Simulation summary

Ir(111), with a quarter layer of O in fcc hollows (2×2), Cl atom (in C2H6ClSi; bonded to Si, and to Ir of the surface) of reacted SiMe2Cl2 (split into C2H6ClSi (on Ir and O) and Cl (on Ir)), coverage 0.98 per nm²
functional: r2SCAN on r2SCAN+rVV10 geometries
remark: other products may be lower
ground-state partial charge on Cl from Bader analysis: -0.63 e
Bader charge on Cl in the core-hole state, including the charge of the hole: -0.05 e
increase in the adsorbate's Bader electron population with the core hole (an overestimate of the charge transfer): 0.46

hydroxyl-covered anatase TiO₂(001) with a terminal OH density of 4.7 × 10¹⁴ cm⁻², Cl atom (bonded to Si, and to Ti of the surface; accepting an H bond from O; one of 2 alike) of intact adsorbed Si(nPr)Cl3, adsorbate coverage of 0.78 per nm²
functional: r2SCAN on r2SCAN+rVV10 geometries
remark: the real surface's full reconstruction is left out
ground-state partial charge on Cl from Bader analysis: -0.70 e
Bader charge on Cl in the core-hole state, including the charge of the hole: 0.00 e
increase in the adsorbate's Bader electron population with the core hole (an overestimate of the charge transfer): 0.21
highest minus lowest initial-state Cl 2p3/2 core-level shift (CLS) among like atoms: 0.14 eV

α-cristobalite SiO2(101) with 2.4 OSiMe3 and 2.4 OH per nm², Cl atom (bonded to Ga; one of 3 alike) of intact adsorbed GaCl3, coverage 0.61 per nm²
functional: r2SCAN on r2SCAN+rVV10 geometries
remark: one of several forms of this termination
ground-state partial charge on Cl from Bader analysis: -0.57 e
Bader charge on Cl in the core-hole state, including the charge of the hole: 0.13 e
increase in the adsorbate's Bader electron population with the core hole (an overestimate of the charge transfer): 0.12
highest minus lowest initial-state Cl 2p3/2 core-level shift (CLS) among like atoms: 0.23 eV

clean 4H-SiC(11-20) surface, Cl atom (in Cl3Si; bonded to Si, and to Si of the surface) of reacted SiCl4 (split into Cl3Si (on C and Si) and Cl (on Si)), adsorbate coverage of 0.93 per nm²
functional: r2SCAN on r2SCAN+rVV10 geometries
remark: other products may be lower
ground-state partial charge on Cl from Bader analysis: -0.76 e
Bader charge on Cl in the core-hole state, including the charge of the hole: -0.08 e
increase in the adsorbate's Bader electron population with the core hole (an overestimate of the charge transfer): 0.26

trigonal Nb₂N [#162], Clᵢ diffusion, at the rate-limiting saddle point for three-dimensional migration, Cl adjacent to 5 Nb and 3 N, while at equilibrium Cl replaces one N and pushes it off its site
functional: r2SCAN meta-GGA
partial charge on chlorine from Bader analysis: -0.78 e
Bader atomic volume of chlorine: 13.9 Å^3

clean NiSi(010) (Pnma setting, b the shortest axis), Cl atom (in Cl4W; bonded to W, and to Ni of the surface; Cl-W 2.31 Å, Cl-surface Ni 2.29 Å) of reacted WCl5 (split into Cl4W (on Ni and Si) and Cl (on Si)), adsorbate coverage of 0.89 per nm²
functional: r2SCAN on r2SCAN+rVV10 geometries
remark: the thin slab distorts; the surface is metastable, as it has a lower form; other products may be lower
ground-state partial charge on Cl from Bader analysis: -0.52 e
Bader charge on Cl in the core-hole state, including the charge of the hole: -0.03 e
increase in the adsorbate's Bader electron population with the core hole (an overestimate of the charge transfer): 0.74

bare monoclinic-phase ZrO₂ (-111) substrate, Cl atom (in C2H6ClSi; bonded to Si, and to Zr of the surface) of reacted SiMe2Cl2 (split into C2H6ClSi (on O and Zr) and Cl (on Zr)), adsorbate coverage of 0.75 per nm²
functional: r2SCAN on r2SCAN+rVV10 geometries
remark: other products may be lower
ground-state partial charge on Cl from Bader analysis: -0.76 e
Bader charge on Cl in the core-hole state, including the charge of the hole: 0.00 e
increase in the adsorbate's Bader electron population with the core hole (an overestimate of the charge transfer): 0.16

Si(100)-2×1 surface saturated with H–Si–Si–NH₂ dimers, all oriented the same way within a row, Cl atom (in ClH2Si; bonded to Si; accepting an H bond from N) of the adsorbed product of the step N-H* + SiH2Cl2 → N-SiH2Cl* + HCl, adsorbate coverage of 0.85 per nm²
functional: r2SCAN on r2SCAN+rVV10 geometries
remark: the product may have lower forms
ground-state partial charge on Cl from Bader analysis: -0.78 e
Bader charge on Cl in the core-hole state, including the charge of the hole: 0.01 e
increase in the adsorbate's Bader electron population with the core hole (an overestimate of the charge transfer): 0.18

clean (100) surface of copper, Cl atom (in Cl3Si; bonded to Si) of reacted SiCl4 (split into Cl3Si (on Cu) and Cl (on Cu)), adsorbate coverage of 0.99 per nm²
functional: r2SCAN on r2SCAN+rVV10 geometries
remark: other products may be lower
ground-state partial charge on Cl from Bader analysis: -0.74 e
Bader charge on Cl in the core-hole state, including the charge of the hole: -0.06 e
increase in the adsorbate's Bader electron population with the core hole (an overestimate of the charge transfer): 0.65

cubic TiC [#225], Cl at a vacancy trap on the Ti sublattice, 5 Ti and 6 C around the Cl atom, C of the host moved out of lattice position
functional: r2SCAN meta-GGA
partial charge on chlorine from Bader analysis: -0.79 e
Bader atomic volume of chlorine: 14.9 Å^3

clean (110) surface of tantalum, Cl atom (in BCl; bonded to B) of reacted BCl3 (split into BCl (on Ta) and 2 × Cl (on Ta)), adsorbate coverage of 0.81 per nm²
functional: r2SCAN on r2SCAN+rVV10 geometries
remark: other products may be lower
ground-state partial charge on Cl from Bader analysis: -0.73 e
Bader charge on Cl in the core-hole state, including the charge of the hole: -0.10 e
increase in the adsorbate's Bader electron population with the core hole (an overestimate of the charge transfer): 0.84